Crystal; Symmetry; Theory; Result
ordered PtGe0.5Si0.5; P21/m; r2SCAN meta-GGA; "number of 5d electrons per platinum atom in filled states 8.9; Pt 5d-band center vs. E_F (occupied states) -4.75 eV; number of 4s electrons per germanium atom in filled states 1.5; Ge 4s-band center vs. E_F (occupied states) -9.51 eV; number of 4p electrons per germanium atom in filled states 2.7; Ge 4p-band center vs. E_F (occupied states) -4.81 eV"
LiMnH4P4O14; P-1; r2SCAN+U+rVV10; "number of 2p electrons per oxygen atom in filled states 5.0; centroid of the occupied O 2p PDOS (E_VBM = 0) -3.45 eV"
Ba2CoTeO6; C2/m; r2SCAN+U; "number of 5p electrons per barium atom in filled states 5.9; centroid of the occupied Ba 5p PDOS (E_VBM = 0) -11.00 eV; number of 3d electrons per cobalt atom in filled states 7.2; centroid of the occupied Co 3d PDOS (E_VBM = 0) -2.74 eV; number of 5s electrons per tellurium atom in filled states 0.7; centroid of the occupied Te 5s PDOS (E_VBM = 0) -9.63 eV"
Hf2TiPd4As4; Pm; r2SCAN meta-GGA; "number of 5d electrons per hafnium atom in filled states 3.1; Hf 5d-band center vs. E_F (occupied states) -3.27 eV; number of 3d electrons per titanium atom in filled states 2.8; Ti 3d-band center vs. E_F (occupied states) -2.26 eV; number of 4d electrons per palladium atom in filled states 9.2; Pd 4d-band center vs. E_F (occupied states) -3.78 eV"
Rb2CeNp2S6; C2/m; r2SCAN+rVV10; "number of 5f electrons per neptunium atom in filled states 4.1; centroid of the occupied Np 5f PDOS (E_VBM = 0) -0.63 eV; number of 3p electrons per sulfur atom in filled states 4.7; centroid of the occupied S 3p PDOS (E_VBM = 0) -2.73 eV"
LaY2MgN; P4/mmm; r2SCAN meta-GGA; "number of 5d electrons per lanthanum atom in filled states 2.4; La 5d-band center vs. E_F (occupied states) -1.34 eV; number of 4f electrons per lanthanum atom in filled states 0.1; La 4f-band center vs. E_F (occupied states) -1.82 eV; number of 4d electrons per yttrium atom in filled states 1.9; Y 4d-band center vs. E_F (occupied states) -1.44 eV"
TiSnTe2; R-3m; r2SCAN+rVV10; "number of 5s electrons per tellurium atom in filled states 1.8; Te 5s-band center vs. E_F (occupied states) -11.70 eV; number of 5p electrons per tellurium atom in filled states 4.4; Te 5p-band center vs. E_F (occupied states) -3.30 eV"
Sr2PtCmO6; P21/c; r2SCAN meta-GGA; "number of 2p electrons per oxygen atom in filled states 5.0; O 2p-band center vs. E_F (occupied states) -2.97 eV"
Hf4Ru3Pd; Pmmm; r2SCAN meta-GGA; "number of 5d electrons per hafnium atom in filled states 2.9; Hf 5d-band center vs. E_F (occupied states) -3.08 eV; number of 4d electrons per ruthenium atom in filled states 7.4; Ru 4d-band center vs. E_F (occupied states) -2.90 eV; number of 4d electrons per palladium atom in filled states 9.2; Pd 4d-band center vs. E_F (occupied states) -4.28 eV"
CaPtSn2; P21/m; r2SCAN meta-GGA; "number of 5d electrons per platinum atom in filled states 9.1; Pt 5d-band center vs. E_F (occupied states) -3.66 eV; number of 5s electrons per tin atom in filled states 1.5; Sn 5s-band center vs. E_F (occupied states) -7.67 eV; number of 5p electrons per tin atom in filled states 3.0; Sn 5p-band center vs. E_F (occupied states) -3.07 eV"
NaOCN; R3m; r2SCAN meta-GGA; "number of 2p electrons per carbon atom in filled states 1.9; centroid of the occupied C 2p PDOS (E_VBM = 0) -4.38 eV; number of 2p electrons per oxygen atom in filled states 4.7; centroid of the occupied O 2p PDOS (E_VBM = 0) -4.05 eV; number of 2p electrons per nitrogen atom in filled states 3.9; centroid of the occupied N 2p PDOS (E_VBM = 0) -1.86 eV"
Ni6AlGe; P4/mmm; r2SCAN meta-GGA; "number of 4p electrons per germanium atom in filled states 3.0; Ge 4p-band center vs. E_F (occupied states) -4.97 eV"
V4GaSiN2; P-6m2; r2SCAN meta-GGA; "number of 3d electrons per vanadium atom in filled states 3.8; V 3d-band center vs. E_F (occupied states) -2.68 eV; number of 4s electrons per gallium atom in filled states 1.1; Ga 4s-band center vs. E_F (occupied states) -6.82 eV; number of 4p electrons per gallium atom in filled states 2.3; Ga 4p-band center vs. E_F (occupied states) -3.75 eV"
Mg2Ag3Zn2; C2/m; r2SCAN meta-GGA; "number of 4d electrons per silver atom in filled states 9.9; Ag 4d-band center vs. E_F (occupied states) -5.37 eV; number of 3d electrons per zinc atom in filled states 10; Zn 3d-band center vs. E_F (occupied states) -7.81 eV"
FePS; P2/m; r2SCAN meta-GGA; "number of 3d electrons per iron atom in filled states 6.9; Fe 3d-band center vs. E_F (occupied states) -2.35 eV; number of 3p electrons per phosphorus atom in filled states 3.5; P 3p-band center vs. E_F (occupied states) -4.12 eV; number of 3p electrons per sulfur atom in filled states 4.3; S 3p-band center vs. E_F (occupied states) -5.14 eV"
Ag2AuSnSe4; I-42m; r2SCAN+rVV10; "number of 4d electrons per silver atom in filled states 9.8; Ag 4d-band center vs. E_F (occupied states) -3.67 eV; number of 5d electrons per gold atom in filled states 9.6; Au 5d-band center vs. E_F (occupied states) -3.48 eV; number of 5s electrons per tin atom in filled states 1.3; Sn 5s-band center vs. E_F (occupied states) -8.13 eV"
ScPd2Si2; Cmc21; r2SCAN meta-GGA; "number of 3d electrons per scandium atom in filled states 1.9; Sc 3d-band center vs. E_F (occupied states) -2.01 eV; number of 4d electrons per palladium atom in filled states 9.2; Pd 4d-band center vs. E_F (occupied states) -4.18 eV; number of 3p electrons per silicon atom in filled states 3.0; Si 3p-band center vs. E_F (occupied states) -3.89 eV"
Sc2Ir3In; P-3m1; r2SCAN meta-GGA; "number of 3d electrons per scandium atom in filled states 1.9; Sc 3d-band center vs. E_F (occupied states) -3.04 eV; number of 5d electrons per iridium atom in filled states 8.1; Ir 5d-band center vs. E_F (occupied states) -3.03 eV; number of 5s electrons per indium atom in filled states 1.1; In 5s-band center vs. E_F (occupied states) -7.14 eV"
Ba3TaNb4O15; P4/mbm; r2SCAN meta-GGA; "number of 5p electrons per barium atom in filled states 5.9; Ba 5p-band center vs. E_F (occupied states) -13.54 eV; number of 5d electrons per tantalum atom in filled states 2.3; Ta 5d-band center vs. E_F (occupied states) -6.57 eV; number of 4d electrons per niobium atom in filled states 2.6; Nb 4d-band center vs. E_F (occupied states) -6.28 eV"
Zr4AuC2Bi; P-6m2; r2SCAN meta-GGA; "number of 6s electrons per bismuth atom in filled states 1.7; Bi 6s-band center vs. E_F (occupied states) -11.83 eV; number of 6p electrons per bismuth atom in filled states 3.4; Bi 6p-band center vs. E_F (occupied states) -3.72 eV"
struvite-type RbMgAsO4·6H2O; -; r2SCAN+rVV10; "number of 4p electrons per arsenic atom in filled states 1.2; centroid of the occupied As 4p PDOS (E_VBM = 0) -3.64 eV; number of 2p electrons per oxygen atom in filled states 5.1; centroid of the occupied O 2p PDOS (E_VBM = 0) -2.61 eV"
V4Cr2Ga; R-3m; r2SCAN meta-GGA; "number of 4p electrons per gallium atom in filled states 2.8; Ga 4p-band center vs. E_F (occupied states) -2.86 eV"
Ca2LaSc; P4mm; r2SCAN meta-GGA; "number of 5d electrons per lanthanum atom in filled states 2.8; La 5d-band center vs. E_F (occupied states) -0.77 eV; number of 4f electrons per lanthanum atom in filled states 0.1; La 4f-band center vs. E_F (occupied states) -0.46 eV; number of 3d electrons per scandium atom in filled states 1.7; Sc 3d-band center vs. E_F (occupied states) -0.60 eV"
Sr2PdPtIn4; Amm2; r2SCAN meta-GGA; "number of 4d electrons per palladium atom in filled states 9.4; Pd 4d-band center vs. E_F (occupied states) -3.20 eV; number of 5d electrons per platinum atom in filled states 9.2; Pt 5d-band center vs. E_F (occupied states) -3.23 eV; number of 5s electrons per indium atom in filled states 1.3; In 5s-band center vs. E_F (occupied states) -5.63 eV"